First-principles data

| Compound | Symmetry | System | Functional | Remark | Result |
|---|---|---|---|---|---|
| Ir2Cu5 | R-3m | on the lattice of Co2Cu5 | optPBE-vdW | - | density of electronic states g(E) within roughly 0.2 eV on either side of the Fermi level 0.510 states/eV per atom |
| MnRh2WO8 | P2/m | - | HSE06 | - | calculated bandgap 0.00 eV |
| PuGa | I4/mmm | - | LDA | doubtful: it relaxed to a cell whose proportions differ from the given one's by over 8% | ΔE<sub>f</sub> -0.44 eV atom⁻¹ |
| L12 MnPt<sub>3</sub> | Pm-3m, cubic | - | r²SCAN | - | bulk modulus K 229 GPa |